{"compound": "Bi2CoTe5", "space_group": "P-3", "method": "r2SCAN+rVV10", "density [g/cm³]": 7.34, "energy above competing phases [meV/atom]": 52, "cohesive energy [eV/atom]": 3.01, "states at Fermi level [per eV per atom]": 0.23}
{"compound": "AlMgSr2N3", "space_group": "P63mc", "method": "DFT (r2SCAN)", "density [g/cm³]": 4.06, "energy above competing phases [meV/atom]": 228, "cohesive energy [eV/atom]": 4.19}
{"compound": "Pb7C2", "space_group": "P21/m", "method": "DFT (r2SCAN)", "density [g/cm³]": 9.83, "energy above competing phases [meV/atom]": 45, "cohesive energy [eV/atom]": 3.84, "states at Fermi level [per eV per atom]": 0.40}
{"compound": "Ga2TeF4", "space_group": "P21/c", "method": "r2SCAN+rVV10", "density [g/cm³]": 5.08, "cohesive energy [eV/atom]": 4.02}